crystal, system, theory, remark, result
fluorine-passivated Si(100)-2×1 surface with one fluorine atom on each dimer atom, "etch step (*O)(*Si)(*SiF)SiF + F2(g) → (*O)(*Si)SiF2 + *SiF2 (F2 breaking the Si-Si dimer bond; O inserted in one of its back bonds), 1.18 nm² surface cell", HSE06-D3(BJ)//r²SCAN+rVV10, "its k-points omit Γ, so the gap may be too wide", "calculated electronic band gap of the thin slab prior to the step, with surface states included 2.10 eV; HOMO level of the slab before the etch step (E_vac = 0) -7.21 eV; lowest unoccupied level of the slab relative to the vacuum level before reaction -5.11 eV; calculated band gap E_g of the thin slab after reaction (surface states included, any gas-phase product removed) 2.09 eV; highest occupied eigenvalue of the reacted slab, referenced to the vacuum level, with no gas-phase products present -7.24 eV; position of the slab's lowest empty electronic level after the step and loss of any gaseous product (vacuum level set to zero) -5.15 eV"
α-cristobalite SiO2(101) surface with 4.9 single silanol groups/nm², "reaction Ge-O-H* + ZrCl4 → Ge-O-ZrCl3* + HCl (next cycle's ligand exchange; following O-H* + GeCl4 → O-GeCl3* + HCl and then O-GeCl3* + H2O → O-GeCl2(OH)* + HCl and then O-GeCl2(OH)* + H2O → O-GeCl(OH)2* + HCl and then O-GeCl(OH)2* + H2O → O-Ge(OH)3* + HCl; the grafted Ge is bonded to one O of the surface), 1.63 nm² supercell", r²SCAN+rVV10, -, "calculated thin-slab band gap with surface states for the starting surface 6.47 eV; calculated E_gap (thin slab, incl. surface states, TS) 4.56 eV; calculated band gap of the thin slab after the reaction step (surface states included, any gas-phase product removed) 4.87 eV"